Simulation summary

CTe14 [R-3m]; HSE06+D3; theoretical minimum direct band gap 1.440 eV; m$_{h}$* (harmonic average over directions) 0.970 mₑ; median energy of optical excitations 3.402 eV
CaMgGe$_{2}$P$_{4}$ [I-4]; r2SCAN+D3(BJ); theoretical minimum direct band gap 1.443 eV
AgCuAlInSe$_{4}$ [I-4]; hybrid DFT (HSE06); theoretical minimum direct band gap 1.127 eV; m$_{h}$* (harmonic average over directions) 0.338 mₑ
InAl$_{3}$PSb$_{3}$ [Pmm2]; DFT (LDA); theoretical minimum direct band gap 0.407 eV